Simulation summary

crystal & method & remark & result \\
\hline
KTaO3(110) grown on Sb2Se3(100) & r2SCAN+rVV10 & - & interface separation energy 0.587 J/m^2; shortest distance across the interface 3.01 Å; interfacial dipole -0.322 eV \\
In2O3(100) grown on PbSe(100) & r2SCAN+rVV10 & - & interface separation energy 0.950 J/m^2; shortest distance across the interface 2.18 Å; interfacial dipole 0.671 eV \\
V5Si3(100) grown on BaMg2Sb2(10-11) & r2SCAN+rVV10 & this method failed a lab check: work of separation & interface separation energy 1.83 J/m^2 \\
Cu2HgSiTe4(001) grown on Cu2O(110), lattice match 2 & r2SCAN+rVV10 with HSE06 band edges & - & barrier height for holes going from Cu2HgSiTe4 to Cu2O 0.179 eV; barrier height for electrons going from Cu2O to Cu2HgSiTe4 -1.08 eV \\
SnS2(0001) grown on KBr(100) & r2SCAN+rVV10 & - & interface separation energy 0.210 J/m^2; shortest distance across the interface 3.57 Å; interfacial dipole 0.192 eV \\
SrRuO3(010)/TiO2(112) [I41/amd] interface & r2SCAN+rVV10 with HSE06 band edges & this method failed a lab check: a barrier's change between two metals on one substrate & Schottky barrier to the conduction band 0.290 eV; Schottky barrier to the valence band 3.30 eV \\
W(110) bonded to Sr-terminated SrHfO3(101) (orthorhombic perovskite type) & r2SCAN+rVV10 & - & interfacial distance 2.40 Å \\
Ga2AsP(100) [zincblende (110)] grown on Sb2S3(101), lattice match 3 & r2SCAN+rVV10 with HSE06 band edges & - & barrier height for holes going from Ga2AsP to Sb2S3 1.52 eV; barrier height for electrons going from Sb2S3 to Ga2AsP 1.49 eV \\
Cd/CdS(10-10) interface & DFT (r2SCAN) & - & energy per unit interface area 0.462 J/m^2 \\
ScPO4(110) grown on Ta2O5(100) & r2SCAN+rVV10 & - & interface separation energy 0.666 J/m^2; shortest distance across the interface 2.15 Å; interfacial dipole 0.276 eV \\
TmMg(100) grown on BaCu2S2(100) & r2SCAN+rVV10 & this method failed a lab check: work of separation & interface separation energy 3.13 J/m^2 \\
Zr(10-11) grown on SrIn2O4(100) & r2SCAN+rVV10 & this method failed a lab check: work of separation & interface separation energy 4.56 J/m^2 \\